| Formula | Symmetry | System | Method | Remark | Work function [eV] |
|---|---|---|---|---|---|
| copper iridium sulfide CuIrS₂ | - | (11-20) surface slab, around 14 Å in thickness, indices relative to the ordered structure's axes, outermost Ir exchanged for Ru | r2SCAN meta-GGA | - | 4.84 |
| tetragonal hafnium telluride HfTe₄ | No. 124 | (110) surface, 18.4 Å slab | r2SCAN+rVV10 | - | 4.53 |
| orthorhombic niobium platinum germanide NbPtGe | No. 62 | (001) surface, 7.5 Å slab | DFT (PBEsol) | - | 4.48 |
| CaFe2SiP | - | (100) film, about 8 Å thick, with Ba for the outermost Ca | DFT (PBEsol) | - | 3.18 |
| cubic Ti-W-Al compound Ti₂WAl | No. 225 | (110) surface, 6.7 Å slab | r2SCAN meta-GGA | - | 4.60 |
| Sc3Se2S | Immm | (001) surface, 11.4 Å film | r2SCAN meta-GGA | - | 3.09 |
| tetragonal Ti-Pt-Cu compound TiPt₂Cu | No. 123 | (110) surface, 6.8 Å slab | optB88-vdW | - | 5.11 |
| orthorhombic yttrium nickel germanide Y₂NiGe₆ | No. 38 | (010) surface, 7.9 Å slab | r2SCAN+SOC | - | 4.21 |
| Ba-Mg-Y compound Ba₄Mg₅Y | - | (110) surface slab, around 12 Å in thickness, indices relative to the ordered structure's axes, outermost Ba exchanged for Ca | vdW-DF2 | - | 3.21 |
| tetragonal Mg-Sc-In compound MgSc₃In₂ | No. 123 | (110) surface, 7.5 Å slab | HSE06 hybrid DFT | - | 4.03 |
| orthorhombic Cr-Rh-Pt compound Cr₆Rh₅Pt | No. 71 | (001) surface, 16.7 Å slab | r2SCAN meta-GGA | doubtful | 4.65 |
| hexagonal Au-Cu-Zn compound Au₃Cu₂Zn₃ | No. 189 | (10-10) surface, 12.1 Å slab | DFT-LDA | - | 4.49 |
| Ti-Ta-Mo-Ir compound TiTaMoIr | - | (110) surface slab, thickness ≈ 9 Å, Rh substituted for the outermost Ir | SG4 | - | 4.52 |
| tetragonal Mg-Hf-Ag compound Mg₄HfAg₅ | No. 123 | (110) surface, 9.0 Å slab | r2SCAN meta-GGA | - | 4.00 |
| monoclinic BaSbAs | No. 11 | (010) surface, 10.7 Å slab | HSE06 hybrid DFT | - | 3.26 |
| orthorhombic W-Pd-Au compound WPd₄Au | No. 47 | (110) surface, 4.5 Å slab | r2SCAN meta-GGA | - | 4.97 |
| CaPd2InGa | P4/nmm | (100) surface, 4.3 Å film | HSE06 hybrid DFT | doubtful | 3.76 |
| triclinic Au₃GeSb | No. 2 | (010) surface, 12.4 Å slab | DFT (PBEsol) | - | 4.64 |
| rhombohedral NbSeTe | No. 160 | ultrathin sheet, 1L | rVV10 | doubtful | 5.40 |
| tetragonal CeRh₂B₂C | No. 139 | (100) surface, 7.6 Å slab | r2SCAN meta-GGA | - | 4.08 |
| Au-In-Bi compound AuIn₈Bi₂ | - | (100) surface slab, around 8 Å in thickness, indices relative to the ordered structure's axes, outermost In exchanged for Ga | DFT (PBEsol) | - | 3.97 |
| monoclinic Ba-Ca-Ag compound Ba₂Ca₃Ag₂ | No. 12 | (110) surface, 12.6 Å slab | HSE06 hybrid DFT | - | 2.51 |
| Ti3Ru2Cu | P4/mmm | (110) surface, 8.6 Å film | r2SCAN meta-GGA | - | 4.46 |
| cubic Li-Sc-Pd-Sn compound LiScPdSn | No. 216 | (110) surface, 6.8 Å slab | DFT-LDA | - | 2.68 |
| La-Rh compound La₂Rh | - | (11-20) surface slab, thickness ≈ 8 Å, Y substituted for the outermost La | r2SCAN meta-GGA | - | 3.25 |
| monoclinic Ta-Nb-W compound Ta₃Nb₂W₅ | No. 10 | (110) surface, 7.1 Å slab | optPBE-vdW | - | 4.18 |
| niobium tin sulfide NbSn₂S₆ | - | Sb_Sn center in a sheet, 1 of 8 replaced | DFT (PBEsol) | - | 6.06 |
| rhombohedral Pt-Cu-Zn compound Pt₂CuZn | No. 166 | (11-20) surface, 8.3 Å slab | v2-sregTM | - | 4.82 |
| tetragonal hafnium silicide Hf₃Si₂ | No. 127 | (100) surface, 17.4 Å slab | r2SCAN+SOC | - | 3.86 |
| orthorhombic Mo-Pt compound MoPt₂ | No. 71 | (100) surface, 9.6 Å slab | DFT (PBEsol) | - | 4.75 |
| TiSnS3Se | Imm2 | (110) surface, 5.0 Å film | DFT (PBEsol) | - | 5.08 |
| CeO | Fm-3m | (001) surface, 9.8 Å film | HSE06 hybrid DFT | - | 2.11 |